[r²SCAN] NbNi (P4/mmm), using the VNi cell parameters: average nearest-neighbor distance ⟨d_NN⟩ = 2.498 Å, average of the 12 shortest interatomic distances from the Nb site = 2.540 Å
[r²SCAN] HfAs (P4/nmm) (remark: doubtful): average DOS within approximately ±0.2 eV of the Fermi level = 0.433 states/eV per atom, average Fermi velocity = 8.347 10⁵ m/s, free-carrier plasma energy averaged over all directions = 6.650 eV, intraband plasma frequency ω_p (E ∥ ab) = 6.647 eV, free-carrier plasma energy in the c direction = 6.657 eV, orientationally averaged ρλ figure of merit = 9.874 10⁻¹⁶ Ω m²
[HSE06] Mg2RuGa (Imm2): computed band gap = 0.00 eV
[WC] TiRh2Pd (P4/mmm): heat of formation = -0.63 eV/atom
[r²SCAN] Fr2ZnH4 (I4/mmm): volume = 19.6 Å^3/atom
[LDA] TiVP (P-62m) (remark: doubtful: it includes the strain energy of another functional's geometry): heat of formation = -1.11 eV/atom
[PET-MAD-S 1.6 (machine-learned potential)] In2SnBi2 (C2/m) (remark: doubtful: it relaxed to a cell whose proportions differ from the given one's by over 8%): heat of formation = 0.11 eV/atom
[HSE06+D3] hafnium disulphide (R-3m), under 0.5 GPa: a-axis length = 3.610 Å, lattice parameter c = 18.09 Å, ρ = 5.920 g/cm^3, average nearest-neighbor distance ⟨d_NN⟩ = 2.529 Å, shortest bond length from Hf to its first coordination sphere = 2.529 Å, distance from Hf to its farthest first-shell neighbor = 2.529 Å [experiment: HfS2 (hexagonal, P-3m1) at ambient pressure: density 6 g/cm³]
[GGA-PBEsol] rock salt strontia, uniaxial [110] strain of +1%: minimum optical phonon frequency ω_min at the Γ point (imaginary modes negative) = 196.1 cm^-1
[GGA-PBEsol] Y2CuIn (P4/mmm): ρλ perpendicular to the c-axis = 15.57 10⁻¹⁶ Ω m², out-of-plane (c-axis) ρλ product = 14.93 10⁻¹⁶ Ω m², ν (Hill average) = 0.293, longitudinal acoustic velocity (polycrystalline average) = 4.219 km s⁻¹, polycrystalline transverse sound velocity = 2.284 km s⁻¹, elastic-constant Debye temperature T_D = 267.4 K
[r²SCAN] SrNiTeO6 (P312), (0001) biaxial strain, ε_∥ = +3.6%, ε_⊥ = 0: E(ε) − E(0) = 33.56 meV atom⁻¹, ⟨σ_∥⟩ (tension positive) = 10.50 GPa
[PET-OMAD-S+D3(BJ) (machine-learned potential)] TiRhAs (F-43m): longitudinal acoustic velocity (polycrystalline average) = 5.546 km s⁻¹, polycrystalline transverse sound velocity = 2.651 km s⁻¹, elastic-constant Debye temperature T_D = 352.3 K